We ran r2SCAN+rVV10 on one Sc atom on a freestanding ML h-BN membrane with a single N-site vacancy (V_N) (adsorption site on approach from below) and found that its Bader charge of Sc is 0.91 e, its Hirshfeld moment of Sc is 1.23 μB, its net spin moment is 2 μB and its shortest Sc-B distance is 2.30 Å. When gaseous WF4 (10 Pa in a N₂ background of 100 Pa) is calculated with unimolecular rate theory on r2SCAN-D4//PBE0-D3(BJ) (remark: the same calculation in ωB97M-V missed its lab check on main-group rates; the fastest channel needs a change of spin, so may be far slower), the log10 of an upper bound on the total one-step unimolecular decomposition rate in s⁻¹ (100 °C) is -55.9, the log10 of an upper bound on the total one-step unimolecular decomposition rate in s⁻¹ (200 °C) is -40.6, the log10 of an upper bound on the total one-step unimolecular decomposition rate in s⁻¹ (300 °C) is -30.8 and the log10 of an upper bound on the total one-step unimolecular decomposition rate in s⁻¹ (400 °C) is -24.0. When the removal of one surface atom as HfF4(g) on amorphous HfO₂ surface with an initial OH density of 6.7 nm⁻², after uptake of 5.0 HF nm⁻² (1.20 nm² surface cell) is calculated with rev-vdW-DF2//r2SCAN+rVV10 (remark: not checked against measurements; a rebuilt layer, which a real surface needn't reach; an upper bound; one patch of a glass that a learned potential made), the removal energy (at the easiest site found, with any ligands taken from the surface) is 3.17 eV. We ran HSE06-D3(BJ)//r2SCAN+rVV10 on the reaction MoO2Cl2 → MoO2Cl* + Cl* (dissociative adsorption) on clean ZnO(101̄0) surface (wurtzite, B4) (1.34 nm² surface cell) (remark: not checked against measurements) and found that its adsorption energy before reaction (negative if bound) is -2.63 eV and its reaction energy (from the separated reactants to the product) is -3.09 eV. When a surface Zr atom (bonded to 6 O, and to Cl of the adsorbate; 1.4 Å below the adsorbate-free surface's top heavy atom; one of 4 alike) beside the adsorbed product of the step HfCl3* → HfCl2* + Cl* (earlier: HfCl4 dissociates at its bond to Cl) on clean (1̄11) face of ZrO₂ in the monoclinic phase (at a coverage of 0.75/nm²) is calculated with r2SCAN+rVV10 (remark: the product may have lower forms), the shortest bond length Zr-O is 2.02 Å, the longest bond length Zr-O is 2.27 Å and the bond length Zr-Cl (to the adsorbate) is 2.80 Å. We ran DFT-r2SCAN on polar orthorhombic Hf₀.₅Zr₀.₅O₂ (space group Pca2₁) (biaxially strained (+1%) (001) film, one Hf₁₆Zr₁₆O₆₄ special quasi-random supercell, monodomain state, direction 1 the long axis and direction 3 the polar axis, with P measured from fluorite) (remark: not checked against measurements) and found that its elastic constant C44 is 89 GPa, its elastic constant C55 is 79 GPa and its elastic constant C66 is 117 GPa. When the bcc Mo(110) / 7 atomic planes of hcp Ru(0001) / bcc Mo(110) junction (listed from the bottom up, matched at 14:15:14 surface cells, strained by up to 1.8%, each crystal's close-packed rows turned from the last one's by 11° then 11°) is calculated with DFT-r2SCAN (remark: an idealized interface), the interlayer spacing (between the lower Mo and the Ru) is 2.27 Å and the shortest Mo-Ru distance (between the lower Mo and the Ru) is 2.44 Å. When interstitial B in C in Fd-3m (in the lowest form on its migration path) is calculated with DFT-PBEsol (remark: the same calculation in r2SCAN missed its lab check), the relaxation volume (charge -1, Fermi level at the valence band top) is 12.3 Å³ and the relaxation volume (charge -1, Fermi level at the conduction band bottom) is 11.5 Å³. When an O atom (bonded to 3 In and 1 Zn; 3.22 Å from the defect) at an O vacancy (charge 0; the missing O was bonded to 1 In and 2 Zn; nearest metals In at 1.2 Å, Zn at 2.3 Å, Zn at 2.4 Å, In at 3.0 Å and Zn at 3.1 Å) in amorphous In-Ga-Zn-O (In:Ga:Zn = 2:1:3) is calculated with DFT-r2SCAN (remark: such values missed their lab check; a learned potential made the glass; includes a lasting rearrangement of the glass), the quadrupole coupling C_Q of ¹⁷O is 2.72 MHz and the field-gradient asymmetry η is 0.63. We ran r2SCAN+rVV10 on the band of the antisymmetric Ge-H stretch of GeH3 bonded to Ge (2 modes per cell) at the reacting site after the step GeH4(g) → GeH3* + H* (at two bonded surface atoms (bare Ge and bare Ge)) on otherwise H-covered Ge(110) (1.4 nm² cell) (remark: the product may have lower forms) and found that its harmonic wavenumber of the band's lowest mode is 2130 cm-1 and its harmonic wavenumber of the band's highest mode is 2159 cm-1. When the gas-phase dissociation MoO(NH2)2⁻ → Mo(NH2)2⁻ + O is calculated with ωB97M-V//ωB97X-D3(BJ) (remark: not checked against measurements), the dissociation energy at 0 K is 6.89 eV. When an O atom (bonded to C and In) of gaseous isopropoxodimethylindium (InMe2(OiPr)) (free gas-phase molecule) is calculated with r2SCAN ΔSCF on r2SCAN+rVV10 geometries (remark: its lab check passed, but lacked some of these elements), the core-level O 1s binding energy (from the vacuum level, calibrated to one measured line) is 535.75 eV, the core-level O 1s binding-energy shift (relative to O bonded to 2 H in gaseous H2O) is -4.15 eV, the initial-state part of the O 1s shift (relative to O bonded to 2 H in gaseous H2O) is -1.48 eV and the final-state (screening) part of the O 1s shift (relative to O bonded to 2 H in gaseous H2O) is -2.67 eV. We ran r2SCAN+rVV10 on the reaction Si-O + H2O → Si-OH + H-O of one molecule with one Si-O bond in densified amorphous SiO2 (at one 1.61 Å bond picked as typical, with the attacked Si bonded to 4 O, and the leaving O to 2 Si at an angle of 143° to the bond) (remark: not checked against measurements; the glass is a bond-switching model; other bonds change too) and found that its energy of the molecule beside the bond before it reacts (relative to the free gas and the empty glass) is 0.34 eV. When the thallium–bismuth neutral-atom pair in isolation (pair energy minus the sum of the isolated-atom energies, lowest state found) is calculated with scalar-relativistic CCSD(T) (remark: not checked against measurements; lacks spin-orbit coupling, which matters here), the interaction energy (1.2 Å apart) is 183.3 eV, the interaction energy (1.3 Å apart) is 118.6 eV, the interaction energy (1.4 Å apart) is 77.08 eV, the interaction energy (1.5 Å apart) is 50.24 eV, the interaction energy (1.6 Å apart) is 32.72 eV and the interaction energy (1.8 Å apart) is 13.60 eV. We ran ωB97M-V/SMD//B3LYP-D4 on the aqueous cleavage of the Hf-O bond of Hf(OH)3-OTi(OH)3 (a cluster model of doped or mixed HfO2) by H3PO4 (3 extra explicit H2O, [etchant] = 1 M, incoming ligand coordinates to the metal first) (remark: this method missed its lab check; includes the metal's uptake of water; the metal may hold too few waters; forms with a further bridge, which can be much lower, were left out) and found that its Gibbs energy of the product complex relative to the separated reactants (25 °C) is -72.5 kJ/mol. We ran HSE06 on r2SCAN geometries on an In atom (bonded to 5 O; 3.96 Å from the defect) at interstitial H (charge -1; as H on metal; nearest metals Zn at 1.6 Å, Zn at 1.9 Å, In at 2.7 Å, Zn at 2.9 Å and Zn at 2.9 Å) in amorphous In-Zn oxide (In:Zn = 1:3) (remark: such values missed their lab check, which had only other elements; a learned potential made the glass; usually not the lowest form at this charge; includes a lasting rearrangement of the glass) and found that its quadrupole coupling C_Q of ¹¹⁵In is -127 MHz. We ran r2SCAN+rVV10//PBE0-D3(BJ) on the gas-phase reaction SiCl3N(C(CH3)(NCH(CH3)2))(CH(CH3)2) → SiCl3N(C(CH3)(NCH(CH3)2))(CHCH3) + CH3 (remark: not checked against measurements) and found that its reaction enthalpy at 298 K is 279.4 kJ/mol. We ran PBE0-D3(BJ)//ωB97X-D3(BJ) on the gas-phase dissociative ionization e⁻ + GaCl2(dmp) → GaCl2⁺ + dmp + 2 e⁻ (dmp: 3-dimethylaminopropyl) (remark: not checked against measurements) and found that its thermochemical threshold energy at 0 K is 12.20 eV. When a (111) superlattice composed of the perovskites SrTiO₃ and LaScO₃ (monoclinic Pc, 1:1 cation planes per period, zero-stress geometry) is calculated with DD-PBE0 on r2SCAN+rVV10 geometries (remark: not checked against measurements), the calculated band gap is 4.72 eV. We ran HSE06 on r2SCAN geometries on a Ga atom (bonded to 4 O; 3.64 Å from the defect) at interstitial H (charge -1; as a hydroxyl; nearest metals Zn at 2.4 Å, In at 2.7 Å, Ga at 2.7 Å, Zn at 2.7 Å and In at 2.8 Å) in amorphous In-Ga-Zn oxide (In:Ga:Zn = 1:3:2) (remark: such values missed their lab check; a learned potential made the glass; metals trap two of the electrons, and in HSE06 such forms are almost never as stable as charge +1; includes a lasting rearrangement of the glass) and found that its quadrupole coupling C_Q of ⁷¹Ga is -14.7 MHz. When gaseous Ir(MeCp)(C4H6) (name: (butadiene)(methylcyclopentadienyl)iridium) is calculated with ωB97X-D3(BJ), the shortest Ir-C distance (center to ligand) is 2.111 Å, the longest Ir-C distance (center to ligand) is 2.254 Å and the C4H6-Ir-MeCp angle is 174 degrees. When the (102) surface of WSi₂ (tungsten disilicide) in I4/mmm (outer planes as cut: W/Si/Si/W at depths of 0.0/0.4/0.8/1.2 Å, axes: 3.2 × 3.2 × 7.9 Å) is calculated with r2SCAN+rVV10//rev-vdW-DF2 (remark: not checked against measurements), the surface energy (at mid-range chemical potentials) is 3.63 J/m2. We ran LAK on r2SCAN geometries on an O atom (bonded to 2 In and 1 Ga; 2.94 Å from the defect) at interstitial H (charge -1; as H on metal; nearest metals Ga at 1.5 Å, Ga at 2.5 Å, In at 2.6 Å, In at 3.0 Å and In at 3.1 Å) in amorphous In-Ga-Zn-O (In:Ga:Zn = 2:2:1) (remark: such values missed their lab check; a learned potential made the glass; usually not the lowest form at this charge; includes a lasting rearrangement of the glass) and found that its quadrupole coupling C_Q of ¹⁷O is 4.40 MHz. We ran rev-vdW-DF2 on cyclo[CH(CH₂CH₃)CH₂CH₂CH₂CH₂](ads) on CoSi₂(110), Co/Si-terminated and found that its zero-point energy change on adsorption is -0.04 eV, its net Bader charge on the adsorbate is -0.04 e, its work function change on adsorption (one adsorbate per 1.21 nm²) is -0.47 eV and its highest harmonic wavenumber of the adsorbate is 3012 cm-1. When the reaction 3 Mo(PF3)6(g) + SiH4(g) → Mo3Si(s) + 18 PF3(g) + 2 H2(g) is calculated with r2SCAN+rVV10//rev-vdW-DF2 (remark: this method missed its lab check, putting depositions too far uphill), the electronic reaction energy is 11.56 eV, the reaction free energy with each gas at 1 bar (200 °C) is -2.13 eV, the reaction free energy with each gas at 1 bar (300 °C) is -4.70 eV and the reaction free energy with each gas at 1 bar (400 °C) is -7.23 eV. We ran optB88-vdW//r2SCAN+rVV10 on the reaction O-H* + MoO2Br2 → O-MoOBr2(OH)* on native oxide of molybdenum, modeled as amorphous MoO₃ with 4.1 OH per nm² (1.46 nm² supercell) (remark: r2SCAN+rVV10 missed its lab check on barriers; from a constrained structure, not a true saddle; one patch of a glass that a learned potential made) and found that its activation barrier (from the adsorbed state) is 0.51 eV and its transition-state energy (relative to the separated reactants) is -0.49 eV. When Al(N(CH3)2)Cp adsorbed on Al/Ir-terminated IrAl(110) is calculated with rev-vdW-DF2, the Al-C bond length within the adsorbate is 2.18 Å and the longest C-C bond length within the adsorbate is 1.52 Å. When an ordered monolayer of the thiol C6HF5S (R-SH → RS* + ½ H2, R = pentafluorophenyl) on adsorbate-free Cu(111) surface (areal density 3.64 nm⁻², 2-molecule supercell) is calculated with BEEF-vdW on rev-vdW-DF2 geometries (remark: this kind of calculation missed its lab check; without the metal adatoms that real thiolates bind; such changes were mostly too negative), the change in work function on coating is 0.43 eV. We ran PBE0-D3(BJ) on the gas-phase reaction Si(NMe2)3(OMe) → Si(NMe2)3 + OMe and found that its Si-O distance to the leaving ligand in the reactant is 1.649 Å, its total Wiberg-Mayer bond order to the leaving ligand is 0.73, its relaxed force constant of the bond that breaks is 435 N/m, its Bader charge on the leaving ligand in the reactant is -0.84 e and its electronic dissociation energy to unrelaxed fragments is 501 kJ/mol. When Si-O bond breaking by H₂PO₄⁻(aq) in SiO₂ modeled as a SiF₃-OSi(OH)₃ cluster (extra explicit waters: 3, etchant: 1 M, mechanism: associative) is calculated with LC-ωPBE-D3(BJ)/SMD//B3LYP-D4 (remark: this method missed its lab check; the change with temperature is unreliable), the log10 of the Eyring rate per bond in s⁻¹ (80 °C, 1 mol/L of etchant) is 7.3 and the log10 of the Eyring rate per bond in s⁻¹ (160 °C, 1 mol/L of etchant) is 8.3. We ran DFT-HSE06 on an O vacancy near the interface of amorphous HfO2 on amorphous InGaZn4O7 (2.7 Å into the amorphous InGaZn4O7 from interface 1, at a site bonded to 1 Ga + 3 Zn) (remark: one site in one model; a metastable level; the glass itself may hold the carrier; this method missed its lab check; includes rebonding) and found that its vertical level above valence band of amorphous InGaZn4O7 (charge 0 to +1) is 0.72 eV, its relaxation energy after the vertical transition (charge 0 to +1) is 1.46 eV and its mass-weighted displacement ΔQ between the charge states (+1/0) is 15.3 amu^½ Å. When interstitial carbon in AlAs (aluminum arsenide) is calculated with DD-RSH-CAM (remark: a lower state may be missing; this method missed its lab check), the lowest stable charge is -2 e.